Computed values

According to r²SCAN, CdInMg2 [No. 139] has a volume per atom of 22 Å3/atom.
At the r²SCAN level, CaH6IrK [No. 156] shows a volume per atom of 13 Å3/atom.
At the r²SCAN level, H3Pd2Sr [No. 139] shows a volume per atom of 12 Å3/atom.
According to r²SCAN+rVV10, Ac4Bi3Po [No. 139] has a volume per atom of 40 Å3/atom.